First-principles data

[r2SCAN+rVV10] Pd₅IrTe₁₂ (palladium iridium telluride) [C2/m], 193Ir Mössbauer effect: chemical isomer shift of Ir relative to iridium metal = -0.63 mm/s
[r2SCAN+U] Mn₆SbO₁₂ [R3̄]: Mn 3d contribution to N(E_F) in states per eV per Mn atom = 0.23, Sb 5s contribution to N(E_F) in states per eV per Sb atom = 0.002, Sb 5p contribution to N(E_F) in states per eV per Sb atom = 0.013, O 2p contribution to N(E_F) in states per eV per O atom = 0.19
[r2SCAN+rVV10] RbAlThSe₄ (rubidium aluminum thorium selenide) [P2₁/m]: number of electrons in occupied 4p states per Se atom = 4.7, DOS-weighted average of E − E_VBM over occupied Se 4p states = -2.04 eV
[r2SCAN meta-GGA] Sr-Cu-Al compound Sr₂Cu₅Al₅ [Pmmm]: ρλ product along the least favorable axis = 16.0 ×10⁻¹⁶ Ω m²
[r2SCAN meta-GGA] Ca-Sc-Pd compound CaSc₅Pd₆ [Cmmm]: density of states at the Fermi energy = 0.57 per eV per atom
[HSE06 hybrid DFT] orthorhombic TcF₆: calculated band-gap energy = 1.78 eV
[r2SCAN meta-GGA] L10 CoPd: logarithmic derivative of the magnetic moment with respect to volume = 0.25, bulk modulus B = 190 GPa
[r2SCAN meta-GGA] Mg-Ag-In compound Mg₂AgIn [P4/mmm]: number of electrons in occupied 4d states per Ag atom = 9.9, barycentre of the filled part of the Ag 4d band referenced to the Fermi energy = -5.61 eV, number of electrons in occupied 5s states per In atom = 1.5, barycentre of the filled part of the In 5s band referenced to the Fermi energy = -5.48 eV, number of electrons in occupied 5p states per In atom = 2.9, barycentre of the filled part of the In 5p band referenced to the Fermi energy = -3.02 eV
[HSE06 hybrid DFT] AcBeAlO₄ (actinium beryllium aluminum oxide) [I4̄]: calculated band-gap energy = 5.71 eV
[r2SCAN+rVV10] AgV₄Te₈ (silver vanadium telluride) [F4̄3m]: mean atomic volume = 26.0 Å^3/atom
[r2SCAN meta-GGA] CaAg3Ga2 [P6/mmm]: unscreened Drude plasma frequency ħω_p = 5.59 eV, minimum unscreened plasma energy over polarizations = 4.72 eV, lowest plasmon energy = 11.48 eV, plasmonic quality factor −ε_1/ε_2 at 633 nm = 0.62, solar energy absorption of an opaque layer = 27 %, visible light transmittance of a 10 nm film = 27 %
[r2SCAN+rVV10] C₂₄H₁₈N₄O₆PdS₂ [P1̄]: E(VB) − E(VB−1) = 0.19 eV